Simulation summary

With DFT-r2SCAN, we obtain for Y3AlGeO8 (Cm, #8) a conduction-band effective mass of 0.50 mₑ.

With TASK, we obtain for Ba3S2Se (P-3m1, #164) a conduction-band effective mass of 0.46 mₑ.

With DFT-HSE06, we obtain for Li5PO (P4/mmm, #123) a conduction-band effective mass of 0.47 mₑ.

With DFT-r2SCAN, we obtain for gold copper vanadium selenide (AuCu2VSe4) (P-42m, #111) a conduction-band effective mass of 1.54 mₑ.